- BaMg<sub>2</sub>P<sub>2</sub>(0001)/Ba<sub>2</sub>MgWO<sub>6</sub>(111) stack: r2SCAN+rVV10 with HSE06 band edges valence-band edge of BaMg<sub>2</sub>P<sub>2</sub> above that of Ba<sub>2</sub>MgWO<sub>6</sub> 3.44 eV, conduction-band edge of BaMg<sub>2</sub>P<sub>2</sub> above that of Ba<sub>2</sub>MgWO<sub>6</sub> 0.91 eV
- cubic C(110)/InGaAs<sub>2</sub>(100) [zincblende (110)] stack: r2SCAN+rVV10 with HSE06 band edges valence-band edge of C above that of InGaAs<sub>2</sub> -0.47 eV, conduction-band edge of C above that of InGaAs<sub>2</sub> 4.27 eV
- GaP(110)/AlGaAs<sub>2</sub>(112) [zincblende (110)] stack, coincidence cell 2: r2SCAN+rVV10 with HSE06 band edges (remark: not checked against measurements) valence-band edge of GaP above that of AlGaAs<sub>2</sub> -0.30 eV, conduction-band edge of GaP above that of AlGaAs<sub>2</sub> 0.17 eV
- NaBr(100)/cubic GaN(110) stack: r2SCAN+rVV10 with HSE06 band edges valence-band edge of NaBr above that of GaN -0.79 eV, conduction-band edge of NaBr above that of GaN 1.54 eV
- Pnma SrCaGe(001) on F-43m GaP(100): r2SCAN+rVV10 with HSE06 band edges valence-band edge of SrCaGe above that of GaP 0.80 eV, conduction-band edge of SrCaGe above that of GaP -0.55 eV
- I-42d CuAlTe2(110) on P-4m2 AlInAs2(100) [zincblende (110)], fit 3: r2SCAN+rVV10 (remark: this method missed its lab check) valence-band edge of CuAlTe<sub>2</sub> above that of AlInAs<sub>2</sub> 0.39 eV, conduction-band edge of CuAlTe<sub>2</sub> above that of AlInAs<sub>2</sub> 0.82 eV
- hexagonal ZnS(10-10) [4H polytype]/PbSe(111) stack: r2SCAN+rVV10 with HSE06 band edges valence-band edge of ZnS above that of PbSe -1.86 eV
- F-43m TiPtGe(100) on Fm-3m NaBr(100): r2SCAN+rVV10 with HSE06 band edges valence-band edge of TiPtGe above that of NaBr 3.90 eV, conduction-band edge of TiPtGe above that of NaBr 0.07 eV
- Mg<sub>2</sub>SiO<sub>4</sub>(100)/hexagonal MoTe<sub>2</sub>(0001) stack: r2SCAN+rVV10 with HSE06 band edges valence-band edge of Mg<sub>2</sub>SiO<sub>4</sub> above that of MoTe<sub>2</sub> -1.50 eV, conduction-band edge of Mg<sub>2</sub>SiO<sub>4</sub> above that of MoTe<sub>2</sub> 4.08 eV
- SrTiO<sub>3</sub>(110)/Y<sub>2</sub>O<sub>3</sub>(110) stack: r2SCAN+rVV10 with HSE06 band edges valence-band edge of SrTiO<sub>3</sub> above that of Y<sub>2</sub>O<sub>3</sub> 0.17 eV, conduction-band edge of SrTiO<sub>3</sub> above that of Y<sub>2</sub>O<sub>3</sub> -2.17 eV
- P-4m2 InGaP2(100) [zincblende (110)] on I-42d AgInS2(110): r2SCAN+rVV10 with HSE06 band edges (remark: not checked against measurements) valence-band edge of InGaP<sub>2</sub> above that of AgInS<sub>2</sub> 0.50 eV, conduction-band edge of InGaP<sub>2</sub> above that of AgInS<sub>2</sub> 0.82 eV
- cubic CdS(110)/AlInAs<sub>2</sub>(100) [zincblende (110)] stack: r2SCAN+rVV10 (remark: not checked against measurements) valence-band edge of CdS above that of AlInAs<sub>2</sub> -1.21 eV, conduction-band edge of CdS above that of AlInAs<sub>2</sub> -0.83 eV